Computed values

Within r2SCAN meta-GGA, Cu2HgGeSe3S (space group Cm) is found to have a rms displacement along one axis at 298 K (Cu) of 0.138 Å, a rms displacement along one axis at 298 K (Hg) of 0.153 Å, a rms displacement along one axis at 298 K (Ge) of 0.097 Å, a rms displacement along one axis at 298 K (Se) of 0.107 Å and a rms displacement along one axis at 298 K (S) of 0.107 Å.
rhombohedral aluminium carbide was studied in r2SCAN meta-GGA, where its rms displacement along one axis at 298 K (Al) equals 0.063 Å and its rms displacement along one axis at 298 K (C) equals 0.062 Å.
Y7LaO12 (space group C2/c, #15) was studied in r2SCAN meta-GGA, where its rms displacement along one axis at 298 K (La) equals 0.074 Å, its rms displacement along one axis at 298 K (Y) equals 0.064 Å and its rms displacement along one axis at 298 K (O) equals 0.077 Å.
HfZrO4 (space group P-1) was studied in r2SCAN meta-GGA, where its rms displacement along one axis at 298 K (Hf) equals 0.053 Å, its rms displacement along one axis at 298 K (Zr) equals 0.053 Å and its rms displacement along one axis at 298 K (O) equals 0.071 Å.
Within r2SCAN meta-GGA, MgPdF6 (space group P-31c) is found to have a rms displacement along one axis at 298 K (Mg) of 0.086 Å, a rms displacement along one axis at 298 K (Pd) of 0.072 Å and a rms displacement along one axis at 298 K (F) of 0.103 Å.
Within r2SCAN meta-GGA, In4Bi2S9 (space group P-3c1, #165) is found to have a rms displacement along one axis at 298 K (Bi) of 0.107 Å, a rms displacement along one axis at 298 K (In) of 0.108 Å and a rms displacement along one axis at 298 K (S) of 0.105 Å.
Within r2SCAN meta-GGA, Sc4MnMgS8 (space group R3m, #160) is found to have a rms displacement along one axis at 298 K (Mg) of 0.103 Å, a rms displacement along one axis at 298 K (Mn) of 0.117 Å, a rms displacement along one axis at 298 K (Sc) of 0.098 Å and a rms displacement along one axis at 298 K (S) of 0.099 Å.
NdSBr (space group P21/c) was studied in r2SCAN+rVV10, where its rms displacement along one axis at 298 K (Nd) equals 0.094 Å, its rms displacement along one axis at 298 K (S) equals 0.099 Å and its rms displacement along one axis at 298 K (Br) equals 0.131 Å.